DFT results

| Formula | Symmetry | Case | Theory | Calculated band-gap energy [eV] |
|---|---|---|---|---|
| Sc2AlN3 | C2/m | - | r²SCAN | 0.82 |
| WMo₂S₄Te₂ | Cm | - | HISS+SOC | 1.34 |
| Au₂Cu₃InSn₆(11-20) surface | R-3 | 3.7 Å film | HSE12s | 0.00 |
| TiCuSb(001) surface | I4/mmm | 20.1 Å film | HSE | 0.00 |